First-principles data

Formula, Space group, Case, Functional, "d_min(Ni–Se), q = 0 [Å]", Magnitude of the Ni displacement from its lattice site for defect charge 0 [Å]
MgZnSe2, P-4m2, "Ni incorporated on the Zn sublattice, chemically ordered alloy", DD-RSH-CAM, 2.48, 0.10